At the r2SCAN level, SeTi₃ (Cmcm, orthorhombic) shows a volume of 16.3 Å³ per atom.
At the r2SCAN level, O₇Rb₂Se₂ (C2/c, monoclinic) shows a volume of 18.2 Å³ per atom.